{"formula": "fluorinated monoclinic HfO2(001) with 7.6 × 10¹⁴ bridging F atoms/cm²", "case": "surface Hf atom (bonded to 5 O and 2 F, and to N of the adsorbate; 1.3 Å below the adsorbate-free surface's top heavy atom) beside intact adsorbed N2H4, at a coverage of 0.95/nm²", "xc": "PBEsol ΔSCF on r2SCAN+rVV10 geometries", "remark": "its lab check passed, but had no case like this; one of several forms of this termination; the surface is metastable, as it has a lower form; less sure for a transition metal in a compound", "Hf 4f7/2 chemical shift referenced to the substrate's own Hf 4f7/2 line [eV]": 0.38}